When Ta3FeAl2C [Fd-3m] is calculated with DFT-r2SCAN, the main component Vzz of the EFG tensor at Ta is -24.4 ×10²¹ V/m², the Ta quadrupolar asymmetry parameter ηQ is 0.47, the size of the Ta NMR quadrupolar coupling CQ is 1871 MHz, the highest nuclear quadrupole resonance frequency of tantalum is 392 MHz, the main component Vzz of the EFG tensor at Fe is -3.54 ×10²¹ V/m² and the Fe quadrupolar asymmetry parameter ηQ is 0.11.